Crystal & Case & Method & Remark & Thermochemical threshold energy at 0 K [eV] \\
\hline
gas-phase dissociative electron attachment e⁻ + Ge(hmds)2 → Ge(hmds) + hmds⁻ & hmds: bis(trimethylsilyl)amido & ωB97M-V//ωB97X-D3(BJ) & not checked against measurements & 1.00 \\
gas-phase ion-pair formation e⁻ + Y(NH2)(NMe2)2 → Y(NMe2)2⁺ + NH2⁻ + e⁻ & - & r²SCAN-D4//ωB97X-D3(BJ) & not checked against measurements & 8.53 \\
gas-phase dissociative ionization e⁻ + Cu(acac)(C2Me2) → Cu(acac) + MeC≡CMe⁺ + 2 e⁻ & C2Me2: 2-butyne, acac: acetylacetonato & ωB97M-V//ωB97X-D3(BJ) & not checked against measurements & 10.75 \\
gas-phase dissociative electron attachment e⁻ + ScH(NMe2)2 → Sc(NMe2)2 + H⁻ & - & PBE0-D3(BJ)//ωB97X-D3(BJ) & not checked against measurements & 2.46 \\
gas-phase dissociative ionization e⁻ + Co(CO)2(NO)(PMe3) → Co(CO)(NO)(PMe3) + CO⁺ + 2 e⁻ & - & B2GP-PLYP-D3(BJ)//ωB97X-D3(BJ) & not checked against measurements & 15.72 \\
gas-phase dissociative ionization e⁻ + MnCp(CO)2(PH3) → MnCp(CO)(PH3) + CO⁺ + 2 e⁻ & - & ωB97M-V//ωB97X-D3(BJ) & not checked against measurements; the double hybrid and the other functionals disagree; a ground state's spin is unsure & 15.91 \\
the gas-phase ion-pair formation e⁻ + YH(tBu)2 → YH(tBu)⁺ + tBu⁻ + e⁻ & - & B2GP-PLYP-D3(BJ)//ωB97X-D3(BJ) & not checked against measurements & 8.05 \\
gas-phase dissociative ionization e⁻ + As(NMe2)3 → As(NMe2)2 + NMe2⁺ (rearranged) + 2 e⁻ & - & PBE0-D3(BJ)//ωB97X-D3(BJ) & not checked against measurements & 8.19 \\
gas-phase dissociative ionization e⁻ + VH(NHMe)3 → V(NHMe)3 + H⁺ + 2 e⁻ & - & B2GP-PLYP-D3(BJ)//ωB97X-D3(BJ) & not checked against measurements & 16.15 \\
gas-phase dissociative ionization e⁻ + B(NH2)(NHtBu)2 → B(NHtBu)2⁺ + NH2 + 2 e⁻ & - & ωB97M-V//ωB97X-D3(BJ) & not checked against measurements & 9.93 \\
process e⁻ + Pd(OH)(Me-amd)(g) → Pd(OH)⁺(g) + Me-amd(g) + 2 e⁻ & Me-amd: N,N'-dimethylacetamidinato & ωB97M-V//ωB97X-D3(BJ) & not checked against measurements & 11.52 \\
gas-phase dissociative ionization e⁻ + AsMe2(NEtMe) → AsMe(NEtMe) + CH3⁺ + 2 e⁻ & - & r²SCAN-D4//ωB97X-D3(BJ) & not checked against measurements & 12.49 \\
gas-phase dissociative electron attachment e⁻ + RhCp(vtms)(CO) → Rh(vtms)(CO)⁻ + Cp & vtms: vinyltrimethylsilane & r²SCAN-D4//ωB97X-D3(BJ) & not checked against measurements & 1.55 \\
gas-phase dissociative ionization e⁻ + Pt(MeCp)Me2(NH2) → Pt(MeCp)Me(NH2)⁺ + CH3 + 2 e⁻ & - & B2GP-PLYP-D3(BJ)//ωB97X-D3(BJ) & not checked against measurements & 7.97 \\
gas-phase dissociative ionization e⁻ + Ni(OH)(hfac) → Ni(hfac)⁺ + OH + 2 e⁻ & hfac: hexafluoroacetylacetonato & B2GP-PLYP-D3(BJ)//ωB97X-D3(BJ) & not checked against measurements & 11.71 \\
gas-phase dissociative ionization e⁻ + Si(NMe2)(OMe)3 → Si(OMe)3 + NMe2⁺ (rearranged) + 2 e⁻ & - & PBE0-D3(BJ)//ωB97X-D3(BJ) & not checked against measurements & 10.04 \\
dissociative ionization of gaseous Cr(CO)4(PH3) by electron impact to give Cr(CO)3(PH3) + CO⁺ + 2 e⁻ & - & ωB97M-V//ωB97X-D3(BJ) & not checked against measurements & 15.78 \\
gas-phase dissociative ionization e⁻ + ZnMe(SMe) → ZnMe + SMe⁺ (rearranged) + 2 e⁻ & - & CCSD(T)//ωB97X-D3(BJ) & not checked against measurements & 11.36 \\
the gas-phase dissociative electron attachment e⁻ + CoCp(SMe2) → CoCp⁻ + Me2S & - & ωB97M-V//ωB97X-D3(BJ) & not checked against measurements; a structure keeps a stray imaginary mode & 0.69 \\
gas-phase dissociative ionization e⁻ + Ti(OMe)4(NHMe2) → Ti(OMe)4 + HNMe2⁺ + 2 e⁻ & - & ωB97M-V//ωB97X-D3(BJ) & not checked against measurements & 8.81 \\
Mn(CO)3⁻ + Br dissociation channel of electron attachment to an isolated MnBr(CO)3 molecule & - & CCSD(T)//ωB97X-D3(BJ) & not checked against measurements; some of this molecule's thresholds have a large triples correction; a ground state's spin is unsure & 2.66 \\
gas-phase dissociative electron attachment e⁻ + VCl3(OSiMe3) → VCl3 + OSiMe3⁻ & - & ωB97M-V//ωB97X-D3(BJ) & not checked against measurements & 0.96 \\
gas-phase dissociative electron attachment e⁻ + GeMe2(iPr) → GeMe2 + iPr⁻ & - & CCSD(T)//ωB97X-D3(BJ) & not checked against measurements; a structure keeps a stray imaginary mode & 2.06 \\
the gas-phase dissociative electron attachment e⁻ + La(NMe2)3 → La(NMe2)2⁻ + NMe2 & - & PBE0-D3(BJ)//ωB97X-D3(BJ) & not checked against measurements & 2.73 \\
gas-phase dissociative electron attachment e⁻ + MgCp(SiH3) → Mg(SiH3)⁻ + Cp & - & r²SCAN-D4//ωB97X-D3(BJ) & not checked against measurements & 2.38 \\
the gas-phase dissociative ionization e⁻ + SiCl3(hfac) → SiCl2(hfac) + Cl⁺ + 2 e⁻ & hfac: hexafluoroacetylacetonato & r²SCAN-D4//ωB97X-D3(BJ) & not checked against measurements & 15.33 \\
the gas-phase ion-pair formation e⁻ + SiI(NMe2) → SiI⁻ + NMe2⁺ (rearranged) + e⁻ & - & PBE0-D3(BJ)//ωB97X-D3(BJ) & not checked against measurements & 8.09 \\
the gas-phase dissociative electron attachment e⁻ + P(NHMe)3 → P(NHMe)2 + NHMe⁻ & - & ωB97M-V//ωB97X-D3(BJ) & not checked against measurements & 2.91 \\
the gas-phase dissociative ionization e⁻ + SbCl2(OSiMe3) → SbCl(OSiMe3)⁺ + Cl + 2 e⁻ & - & B2GP-PLYP-D3(BJ)//ωB97X-D3(BJ) & not checked against measurements & 10.87 \\
gas-phase ion-pair formation e⁻ + Ti(NH2)(NMe2)2 → Ti(NH2)(NMe2)⁻ + NMe2⁺ (rearranged) + e⁻ & - & PBE0-D3(BJ)//ωB97X-D3(BJ) & not checked against measurements & 9.06 \\
gas-phase dissociative electron attachment e⁻ + WO2(OtBu)2 → WO2(OtBu) + OtBu⁻ & - & PBE0-D3(BJ)//ωB97X-D3(BJ) & not checked against measurements & 3.05 \\
gas-phase dissociative electron attachment e⁻ + SbMe2(NEtMe) → SbMe(NEtMe)⁻ + CH3 & - & CCSD(T)//ωB97X-D3(BJ) & not checked against measurements & 1.46 \\